Relaxed structures from a DFT study of randomly placed interstitial N atoms in Co (P63/mmc); 12.0 per 100 lattice sites, begun with parallel moments

They can include metastable forms, forms that only their symmetry keeps from distorting, and reference structures, such as a clean host or a free molecule. Many lattices were held, and may come from another functional. Learned potentials proposed many of the starting structures, and made any amorphous part.

A periodic cell (192 Co and 23 N atoms, net moment 256.5 μB), relaxed in PBEsol with the lattice free:
215
Lattice="11.287 2.1788 4.0602 5.025 -0.0056 -12.2009 -2.5066 13.0491 0.0083" pbc="T T T"
Co 7.594 1.355 -11.194
Co 6.238 3.627 -11.183
Co 5.007 5.933 -11.183
Co 6.278 7.929 -11.194
Co 3.762 7.988 -11.181
Co 4.961 10.097 -11.176
Co 3.755 12.299 -11.183
Co 4.969 1.369 -11.143
N 7.528 4.363 -10.184
Co 6.273 0.647 -9.162
Co 7.409 7.303 -9.15
Co 6.194 9.312 -9.167
Co 4.913 11.58 -9.176
Co 7.505 11.596 -9.156
Co 10.144 11.634 -9.16
Co 6.268 13.811 -9.202
Co 3.711 0.737 -9.132
Co 12.574 2.816 -9.083
Co 4.936 2.901 -9.117
Co 7.58 2.858 -9.137
Co 10.046 2.869 -9.142
Co 8.795 5.023 -9.114
Co 11.258 4.996 -9.112
Co 6.196 5.145 -9.119
Co 2.516 7.285 -9.105
Co 4.993 7.253 -9.131
Co 10.034 7.266 -9.107
Co 3.749 9.369 -9.141
Co 8.756 9.412 -9.091
Co 11.36 9.479 -9.133
Co 2.545 11.629 -9.107
Co 8.862 13.843 -9.145
Co 3.814 5.127 -9.023
N 6.248 2.179 -8.109
N 8.712 6.526 -8.095
N 6.212 10.8 -8.111
N 7.561 13.088 -8.103
Co 11.263 12.269 -7.159
Co 13.852 12.286 -7.167
Co 12.54 14.543 -7.154
Co 4.943 1.419 -7.056
Co 8.726 3.534 -7.085
Co 11.335 3.531 -7.099
Co 3.731 3.645 -7.055
Co 13.81 3.581 -7.107
Co 4.999 5.808 -7.053
Co 10.023 5.794 -7.07
Co 12.586 5.751 -7.142
Co 15.037 5.776 -7.132
Co 3.76 7.968 -7.091
Co 11.317 8.1 -7.101
Co 13.805 8.08 -7.109
Co 2.57 10.097 -7.134
Co 7.529 10.075 -7.054
Co 12.569 10.134 -7.118
Co 10.034 10.152 -7.089
Co 3.74 12.32 -7.077
Co 8.874 12.311 -7.077
Co 1.24 12.407 -7.127
Co 6.166 12.351 -7.058
Co 10.058 14.512 -7.081
Co 7.515 1.421 -7.02
Co 10.002 1.479 -7.042
Co 6.243 3.693 -7.038
Co 2.524 5.822 -7.044
Co 7.393 5.797 -7.029
Co 6.205 7.939 -7.049
Co 8.712 8.04 -7.035
Co 4.933 10.092 -7.038
N 9.997 4.284 -6.059
N 11.281 6.618 -6.059
N 1.267 10.882 -6.09
N 12.549 13.033 -6.099
N 13.849 6.557 -6.049
Co 6.259 0.699 -5.067
Co 3.762 0.754 -5.077
Co 2.52 2.91 -5.093
Co 5.015 2.914 -5.082
Co 1.281 5.085 -5.078
Co 3.765 5.081 -5.083
Co 2.561 7.223 -5.092
Co 5.013 7.227 -5.065
Co 8.765 9.342 -5.065
Co 1.343 9.372 -5.07
Co 6.231 9.375 -5.065
Co 11.331 9.449 -5.065
Co 7.446 11.537 -5.111
Co 4.959 11.565 -5.06
Co 10.084 11.578 -5.102
Co -0.042 11.668 -5.055
Co 8.828 13.831 -5.084
Co 7.469 2.883 -5.03
Co 10.035 2.855 -4.976
Co 12.586 2.879 -5.046
Co 11.33 5.042 -4.981
Co 13.807 5.018 -4.993
Co 6.232 5.083 -5.04
Co 8.674 5.067 -5
Co 7.504 7.242 -5.038
Co 9.993 7.322 -4.977
Co 3.796 9.379 -5.038
Co 12.547 11.527 -5.047
Co 2.561 11.622 -5.027
Co 6.179 13.818 -5.043
Co 11.231 13.788 -5.044
Co 12.557 7.35 -4.942
N 0.009 8.687 -4.046
N 8.805 10.836 -4.038
N 7.498 13.072 -4.047
Co 2.479 1.406 -3.119
Co 5.087 1.417 -3.118
Co 7.479 1.462 -3.056
Co 1.298 3.688 -3.094
Co 3.789 3.704 -3.126
Co 6.297 3.661 -3.08
Co 2.549 5.822 -3.077
Co 5.021 5.81 -3.055
Co 7.499 5.815 -3.058
Co 3.788 7.957 -3.057
Co 6.273 7.968 -3.061
Co 5.03 10.134 -3.061
Co 12.557 10.094 -3.053
Co 1.263 12.304 -3.07
Co 3.772 12.324 -3.059
Co 11.261 12.295 -3.056
Co 10.06 1.513 -3.011
Co 8.766 3.623 -3.044
Co 11.325 3.635 -3.035
Co 13.796 3.634 -3.029
Co 10.027 5.823 -3.042
Co 12.567 5.827 -3.004
Co 1.349 7.93 -3.026
Co 8.767 7.936 -3.013
Co 11.293 7.985 -3.003
Co 7.476 10.078 -3.013
Co 10.1 10.095 -2.992
Co -0.005 10.209 -3.015
Co 2.579 10.151 -3.045
Co 6.186 12.277 -3.036
Co 8.85 12.363 -2.962
Co 10.03 14.55 -3.027
N 3.786 2.186 -2.081
Co 1.213 0.619 -1.062
Co -0.037 2.88 -1.115
Co 7.468 2.891 -1.097
Co 10.121 2.868 -1.077
Co 12.583 2.887 -1.053
Co 3.768 5.132 -1.07
Co 6.295 5.066 -1.075
Co 8.76 5.132 -1.127
Co 11.393 5.141 -1.086
Co 1.303 5.17 -1.107
Co 2.53 7.263 -1.065
Co 5.037 7.252 -1.078
Co 7.537 7.252 -1.097
Co 10.049 7.308 -1.06
Co 1.276 9.343 -1.072
Co 3.818 9.395 -1.1
Co 6.294 9.435 -1.087
Co -0.066 11.629 -1.067
Co 2.572 11.609 -1.095
Co 5.022 11.604 -1.076
Co 3.77 13.743 -1.058
Co 6.281 13.674 -1.066
Co 3.814 0.664 -1.046
Co 5.085 2.944 -1.028
Co 2.529 2.956 -1.046
Co 0.008 7.297 -1.036
Co -1.287 9.402 -1.025
Co 8.754 9.397 -1.027
Co 11.325 9.351 -1.034
Co 7.523 11.592 -1.002
Co 9.939 11.608 -0.971
Co 8.824 13.758 -0.981
N 1.265 2.114 -0.028
N 8.765 2.097 -0.036
N -0.035 4.445 -0.044
N 10.104 4.437 -0.04
N 1.242 10.858 -0.041
Co 5.024 5.786 0.899
Co 2.547 5.889 0.935
Co 7.593 5.868 0.897
Co 3.73 7.952 0.919
Co 6.386 8.033 0.875
Co 8.814 8.027 0.949
Co 5.126 10.201 0.865
Co 3.822 12.398 0.933
Co 5.03 1.443 0.993
Co 7.482 1.364 1.023
Co 3.858 3.624 0.973
Co 6.215 3.563 0.989
Co 8.826 3.622 0.984
Co 11.391 3.609 0.986
Co 10.072 5.945 0.961
Co 11.316 7.983 0.99
Co 2.518 10.08 0.969
Co 7.576 10.179 0.99
Co 6.328 12.299 0.997
Co 8.771 12.342 1.045
Co 1.231 12.381 0.995
Co 10.032 14.5 0.998
Co 9.99 10.119 1.064
Co 7.586 14.433 1.061
N 7.549 4.303 2.034
N 6.294 6.521 2.028
N 5.031 8.725 1.986
N 3.766 10.92 1.995
Co 9.972 7.331 2.954
Co 8.777 9.444 3.042
Co 7.54 11.595 3.029
Co 8.799 13.755 3.044
Co 10.053 2.857 3.057
Co 8.842 5.06 3.064
Co 7.601 7.309 3.054
Co 6.282 13.762 3.058

A periodic cell (192 Co and 23 N atoms, net moment 256.1 μB), relaxed in PBEsol with the lattice free:
215
Lattice="1.2594 -2.1933 12.2016 -11.2967 -6.516 0.0075 6.278 -10.8586 -4.0461" pbc="T T T"
Co -4.999 -16.014 -2.968
Co -2.373 -15.994 -2.976
Co -1.249 -13.787 -2.951
Co 1.35 -13.823 -3.005
Co -3.707 -13.681 -2.963
Co 5.021 -11.662 -2.985
Co 2.524 -11.64 -3.001
Co -0.019 -11.528 -3.013
Co 3.728 -9.504 -2.945
N 1.237 -6.464 -1.999
Co -2.505 -10.092 -1.076
Co -3.692 -16.679 -1.028
Co -2.576 -14.464 -0.987
Co 0.107 -14.494 -1.035
Co -5.025 -14.436 -0.979
Co -3.78 -12.362 -1.004
Co 1.222 -12.366 -1.02
Co 3.731 -12.418 -1.042
Co -6.323 -12.306 -0.984
Co -1.237 -12.291 -1.037
Co -0.029 -10.195 -1.024
Co 2.437 -10.15 -1.03
Co -5.067 -10.1 -1.033
Co 5.037 -10.09 -0.993
Co 1.31 -7.97 -0.983
Co -3.767 -7.912 -0.995
Co -1.359 -7.929 -1.019
Co 3.788 -7.924 -0.959
Co -2.505 -5.785 -0.996
Co -0.068 -5.687 -0.964
Co -7.526 -10.202 -0.936
Co -6.214 -7.944 -0.938
Co 2.559 -5.738 -0.933
Co 1.238 -3.608 -0.948
N -1.215 -15.229 -0.004
N 3.709 -10.88 0.02
N -3.788 -10.839 0.032
N -0.024 -8.662 0.027
N -4.942 -17.412 0.055
Co -2.512 -16.004 1.032
Co -5.008 -15.85 1.046
Co -3.871 -13.788 1.043
Co 1.311 -13.816 1.038
Co -6.295 -13.735 1.041
Co -1.181 -13.73 1.029
Co -0.004 -11.656 0.975
Co -5.151 -11.566 1.047
Co -2.438 -11.536 1.025
Co 3.742 -9.311 1.031
Co -7.512 -7.261 1.049
Co -5.013 -7.235 1.045
Co -2.565 -7.197 1.035
Co -6.229 -5.134 1.03
Co -3.744 -5.078 1.016
Co -1.271 -5.058 1.037
Co -2.502 -2.942 1.026
Co 2.497 -11.699 1.053
Co 5.018 -11.717 1.052
Co -7.551 -11.575 1.069
Co -8.794 -9.442 1.063
Co -6.317 -9.387 1.07
Co -1.355 -9.379 1.066
Co 1.278 -9.352 1.088
Co -3.805 -9.325 1.069
Co -10.011 -7.325 1.086
Co 2.546 -7.177 1.073
Co -0.019 -7.136 1.07
Co 1.243 -5.049 1.054
Co 0 -2.945 1.054
N -2.534 -13.036 2.059
N 1.241 -10.871 2.085
Co -1.14 -16.654 3.006
Co -3.741 -16.605 3.009
Co -5.095 -14.443 3.035
Co 3.668 -12.37 3.047
Co 6.307 -12.391 2.997
Co -3.875 -12.228 3.041
Co 4.942 -10.052 3.013
Co -8.719 -8.023 3.044
Co -1.334 -7.877 3.023
Co -7.479 -5.905 3.03
Co -4.963 -5.828 3.036
Co -2.519 -5.781 3.048
Co -0.005 -5.729 3.049
Co -3.744 -3.653 3.048
Co -1.255 -3.638 3.049
Co 1.268 -3.642 3.043
Co 0.051 -1.557 3.023
Co -2.504 -14.541 3.073
Co 0.052 -14.526 3.084
Co 2.482 -14.532 3.058
Co 1.224 -12.404 3.141
Co -6.315 -12.292 3.054
Co -1.231 -12.312 3.129
Co -0.099 -10.189 3.091
Co -7.527 -10.141 3.061
Co -5.062 -10.115 3.06
Co -2.592 -10.069 3.054
Co 2.584 -10.128 3.116
Co -6.255 -7.975 3.052
Co -3.774 -7.938 3.059
Co 3.742 -7.93 3.054
Co 1.307 -7.845 3.066
Co 2.518 -5.761 3.061
N 6.212 -10.849 4.037
N -2.405 -17.427 4.053
N 4.969 -13.056 4.086
N -0.021 -8.66 4.059
Co -3.875 -13.674 5.003
Co -5.097 -11.558 5.046
Co -2.632 -11.487 5.018
Co -8.774 -9.453 5.038
Co -3.833 -9.377 5.04
Co -7.503 -7.312 5.048
Co -1.266 -5.107 5.038
Co 0.011 -2.99 5.036
Co -3.748 -18.124 5.098
Co -5.106 -15.857 5.072
Co -2.398 -15.932 5.116
Co 0.101 -15.921 5.077
Co -1.181 -13.797 5.068
Co 1.275 -13.777 5.111
Co 3.676 -13.814 5.136
Co -6.338 -13.708 5.063
Co -7.551 -11.583 5.075
Co 0.052 -11.645 5.134
Co 2.45 -11.575 5.123
Co 4.86 -11.519 5.128
Co -6.302 -9.424 5.053
Co 1.315 -9.391 5.102
Co -1.366 -9.336 5.096
Co 3.709 -9.341 5.086
Co -9.931 -7.345 5.085
Co -5.015 -7.228 5.057
Co -2.554 -7.201 5.079
Co -0.015 -7.152 5.102
Co 2.519 -7.193 5.096
Co -6.171 -5.112 5.093
Co -3.751 -5.097 5.075
Co 1.263 -5.089 5.054
Co -2.522 -2.983 5.054
N -3.763 -15.201 6.103
N -2.501 -13.011 6.088
N -1.241 -10.818 6.124
Co -5.017 -10.211 7.045
Co -8.7 -8.087 7.042
Co -6.251 -7.972 7.007
Co -1.322 -3.717 7.024
Co 1.337 -3.66 7.023
Co -1.11 -16.686 7.111
Co -0.003 -14.491 7.109
Co 2.576 -14.507 7.118
Co 3.715 -12.424 7.132
Co -6.272 -12.316 7.092
Co -3.825 -12.276 7.145
Co 1.252 -12.326 7.129
Co -7.544 -10.19 7.053
Co 2.452 -10.08 7.079
Co 4.96 -10.05 7.085
Co 1.255 -7.955 7.125
Co -3.69 -7.942 7.063
Co 3.761 -7.905 7.084
Co 0.006 -5.883 7.068
Co -4.982 -5.788 7.098
Co -2.526 -5.832 7.105
Co 2.539 -5.812 7.066
Co -3.731 -16.637 7.191
Co -2.413 -14.469 7.229
Co -5.094 -14.409 7.151
Co -1.182 -12.365 7.25
Co 6.222 -12.394 7.193
Co -2.54 -10.091 7.181
Co 0.056 -10.083 7.183
Co -1.253 -7.919 7.166
N -4.984 -8.714 8.119
N 0.06 -4.427 8.131
N -2.382 -17.404 8.211
N 1.281 -15.258 8.172
N 3.694 -10.882 8.153
N 6.239 -10.869 8.189
Co -6.237 -13.781 9.144
Co -4.961 -11.675 9.144
Co -7.57 -11.632 9.099
Co -8.712 -9.494 9.117
Co -6.306 -9.427 9.139
Co 2.532 -7.187 9.098
Co -3.727 -5.104 9.135
Co -3.761 -13.774 9.198
Co -1.259 -13.756 9.233
Co 2.432 -11.681 9.181
Co -2.517 -11.572 9.182
Co 0.019 -11.577 9.182
Co -3.686 -9.434 9.205
Co -1.27 -9.418 9.181
Co 1.16 -9.417 9.172
Co 3.8 -9.371 9.17
Co -7.38 -7.261 9.178
Co -0.031 -7.276 9.166
Co -4.967 -7.196 9.172
Co -2.469 -7.247 9.182
Co -1.284 -5.162 9.201
Co 1.324 -5.183 9.205
Co -0.036 -2.972 9.223
Co -5.014 -15.864 9.251
N -6.263 -10.904 10.191
N -10.004 -8.741 10.214
Co -8.635 -8.06 11.222
Co -6.163 -7.993 11.227
Co -3.716 -7.997 11.215
Co -4.955 -5.902 11.165
Co -2.457 -5.855 11.192
Co 0.004 -5.822 11.229
Co -7.53 -10.182 11.303
Co -1.297 -3.688 11.27
Co 1.286 -3.726 11.305

A periodic cell (192 Co and 23 N atoms, net moment 255.7 μB), relaxed in PBEsol with the lattice free:
215
Lattice="-5.0255 8.6716 8.1423 -5.0221 -8.6857 8.1593 10.0355 -0.01 8.1435" pbc="T T T"
Co -0.072 -1.41 3.132
Co -1.215 0.666 3.074
Co 1.32 0.726 3.056
Co -0.006 1.349 5.03
Co 2.606 1.4 5.034
Co -2.512 -2.894 5.117
Co -0.005 -2.89 5.142
Co -1.261 -0.755 5.098
Co 1.277 -0.773 5.104
Co 3.777 -0.717 5.1
Co -2.495 1.388 5.071
Co -1.241 3.529 5.082
N 1.293 2.117 6.087
Co -1.248 0.721 7.027
Co -3.8 0.785 7.009
Co -3.783 -3.62 7.125
Co -1.283 -3.584 7.125
Co 1.261 -3.571 7.102
Co -2.508 -1.539 7.058
Co 0.036 -1.47 7.076
Co 2.541 -1.456 7.11
Co 4.954 -1.419 7.071
Co 1.285 0.614 7.113
Co 3.81 0.675 7.083
Co 6.275 0.742 7.058
Co -2.564 2.904 7.14
Co 2.621 2.889 7.113
Co -3.838 5.04 7.105
Co -1.334 5.07 7.076
Co -2.585 -5.754 7.154
Co -0.039 2.826 7.151
N 6.263 -2.16 8.118
N -2.49 -0.036 8.11
Co 7.538 1.366 9.047
Co -4.944 -7.271 9.086
Co -3.743 -5.05 9.132
Co 0.002 -2.911 9.079
Co 2.509 -2.874 9.13
Co 1.317 -0.844 9.108
Co 8.78 -0.722 9.141
Co 2.609 1.406 9.087
Co 4.962 1.369 9.061
Co -2.601 1.463 9.139
Co -3.844 3.592 9.143
Co 3.774 3.662 9.092
Co -2.599 5.737 9.145
Co -5.058 5.779 9.097
Co -2.517 -7.239 9.184
Co -1.345 -5.078 9.174
Co 1.335 -5.025 9.187
Co -5.016 -2.934 9.151
Co -2.556 -2.943 9.158
Co 4.94 -2.871 9.164
Co -1.28 -0.873 9.161
Co -3.777 -0.823 9.242
Co 3.726 -0.724 9.181
Co 6.264 -0.699 9.198
Co -0.006 1.404 9.158
Co -5.078 1.49 9.218
Co -1.359 3.625 9.163
Co 1.338 3.639 9.156
Co -0.019 5.882 9.199
Co -3.811 8.018 9.151
N 6.207 2.136 10.126
N -6.194 -6.518 10.153
N -0.002 -4.355 10.212
N 4.967 -4.356 10.232
N 0.023 -0.159 10.186
N 1.365 2.13 10.171
N -1.365 2.153 10.238
N -0.001 4.422 10.201
N -3.791 6.516 10.239
Co -1.233 -7.96 11.237
Co -4.883 -5.776 11.168
Co -2.504 -5.819 11.174
Co -6.168 -3.555 11.174
Co -3.753 -3.614 11.159
Co -5.026 -1.454 11.212
Co -2.542 -1.498 11.249
Co 2.541 -1.503 11.239
Co 4.997 -1.428 11.242
Co -6.298 0.712 11.221
Co -3.822 0.695 11.235
Co 3.755 0.658 11.238
Co 6.228 0.652 11.25
Co 4.919 2.833 11.192
Co -5.003 2.883 11.228
Co 7.537 2.864 11.172
Co 3.624 5.075 11.213
Co 0.013 -5.86 11.271
Co 2.516 -5.832 11.293
Co -1.31 -3.594 11.251
Co 1.305 -3.609 11.29
Co 3.698 -3.604 11.289
Co 6.272 -3.528 11.298
Co 0.011 -1.529 11.334
Co 7.528 -1.405 11.251
Co -1.346 0.616 11.282
Co 1.333 0.627 11.287
Co -2.623 2.904 11.296
Co 0.009 2.886 11.335
Co 2.536 2.864 11.303
Co -3.792 5.003 11.29
Co -6.256 5.102 11.297
Co -1.284 5.095 11.336
Co 1.273 5.131 11.309
Co -2.461 7.254 11.291
Co -0.015 7.288 11.272
N -7.464 -4.309 12.227
N 4.911 4.331 12.251
Co -3.658 -5.04 13.137
Co -1.209 -5.076 13.232
Co -2.455 -2.894 13.209
Co -4.941 -2.818 13.178
Co -1.244 -0.758 13.236
Co 3.742 -0.756 13.227
Co 6.257 -0.764 13.216
Co -6.283 -0.745 13.198
Co -3.753 -0.718 13.186
Co -7.617 1.398 13.216
Co -4.976 1.413 13.194
Co -2.524 1.436 13.232
Co 4.974 1.389 13.224
Co -6.275 3.696 13.224
Co 1.246 7.963 13.233
Co 0.011 -7.256 13.258
Co 2.509 -7.246 13.257
Co 1.276 -5.091 13.267
Co 3.751 -5.085 13.275
Co 6.23 -5.055 13.267
Co 0.021 -2.941 13.271
Co 2.514 -2.918 13.275
Co 4.999 -2.903 13.265
Co -7.579 -2.79 13.252
Co 1.277 -0.773 13.276
Co -0.001 1.425 13.281
Co 2.502 1.429 13.263
Co 6.26 3.516 13.306
Co -3.746 3.644 13.27
Co -1.27 3.609 13.283
Co 1.258 3.6 13.297
Co 3.689 3.568 13.349
Co -2.518 5.779 13.289
Co -0.028 5.785 13.271
Co 2.462 5.809 13.286
Co 4.938 5.856 13.304
N -6.3 2.172 14.239
N -5.014 -4.322 14.265
Co 3.77 -7.975 15.236
Co 0.007 -5.807 15.237
Co 2.52 -5.803 15.235
Co 5.023 -5.788 15.249
Co -1.206 -3.666 15.226
Co -3.654 -3.608 15.241
Co 1.271 -3.648 15.229
Co 3.778 -3.642 15.234
Co -0.006 -1.535 15.207
Co 2.519 -1.511 15.217
Co 4.98 -1.533 15.225
Co -7.627 -1.382 15.204
Co -2.472 -1.419 15.169
Co -5.017 -1.332 15.22
Co -3.716 0.671 15.22
Co -1.297 0.731 15.189
Co 1.294 0.747 15.225
Co 3.684 0.731 15.222
Co -2.473 2.897 15.209
Co -0.015 2.905 15.235
Co -1.313 5.031 15.249
Co 1.232 4.984 15.224
Co 2.55 7.276 15.216
Co -8.833 0.705 15.254
Co -6.335 0.682 15.289
Co 2.486 2.853 15.279
Co 4.983 2.882 15.281
Co -5.028 2.957 15.278
Co 3.756 5.043 15.259
Co 4.985 7.251 15.263
N -6.379 -2.136 16.28
N -3.68 -2.138 16.316
N -0.03 -0.016 16.267
N 4.971 -0.011 16.279
N -3.762 2.145 16.308
Co 1.221 -5.069 17.181
Co 3.799 -5.021 17.222
Co -0.03 -2.974 17.233
Co 2.557 -2.935 17.219
Co -2.383 -2.889 17.349
Co 1.314 -0.687 17.288
Co 2.497 1.423 17.338
Co 1.242 3.497 17.274
Co -1.272 3.57 17.27
Co 3.798 3.571 17.263
Co 2.563 5.808 17.302
Co 3.742 -0.778 17.354
Co -1.313 -0.701 17.39
Co -6.316 -0.636 17.377
Co -5.063 1.358 17.372
Co -2.496 1.428 17.437
Co -0.027 1.455 17.358
Co -3.725 -0.683 17.455
N 1.242 -2.18 18.308
N 2.55 4.315 18.357
Co 1.208 -3.636 19.35
Co -2.51 -1.454 19.426
Co -0.063 -1.396 19.387
Co 2.54 -1.38 19.379
Co -3.77 0.718 19.433
Co -1.263 0.707 19.418
Co 1.226 0.76 19.382
Co -0.047 2.815 19.436
Co 2.528 2.81 19.396
Co -1.275 -0.712 21.4
Co 1.204 -0.708 21.371
Co -0.023 1.429 21.413
